Calculated properties

- Y17Zr2N21 [P4/mmm]: r²SCAN formation energy -1.83 eV/atom
- Zr2SrCN2 [P-3m1]: r²SCAN formation energy -1.35 eV/atom
- RuGa2KO6 [Cmcm]: r2SCAN+rVV10 bulk modulus 68 GPa
- AlMn3BiBaO7 [P31c]: HSE06 volume 14.6 Å³/atom
- Cd2CaF6 [P-3m1]: HSE06 calculated band gap 5.97 eV
- Cu2Pt6CaNaB2 [P6/mmm], (10-12) slab: r²SCAN work function 4.54 eV
- ScSb5O14 [P-1]: r²SCAN magnetic moment 0.00 μB/atom
- BeMg3S4 [Pmn2_1]: HSE06 formation energy -1.45 eV/atom
- Pd8AgCs15I16Cl32 [Imm2]: HSEsol density 4.32 g/cm³, energy above competing phases 14 meV/atom
- LiCaAlN2 [Pmc21]: r²SCAN shear modulus 66 GPa, Young's modulus 166 GPa
- AlNb2Sc2C2Cl [R-3m]: r²SCAN elongation of the equilibrium shape 1, share of the equilibrium shape on its main form of face 97 %, share of the equilibrium shape on {0001} 97 %
- Cd6Te5S [P-42_1m], V_{Cd}⁰, Cd-rich: r2SCAN+rVV10 formation energy 2.81 eV
- AlTaO4 (aluminum tantalate) [C2/m]: DD-RSH-CAM with spin-orbit coupling calculated band gap 7.47 eV
- Ni12Nd2As7 [P-6]: r²SCAN bulk modulus 153 GPa
- YCuSeS [P3m1]: r²SCAN magnetic moment 0.00 μB/atom
- TaLiO2 [P6_3/mmc]: r²SCAN density 9.63 g/cm³, energy above competing phases -28 meV/atom, cohesive energy 6.39 eV/atom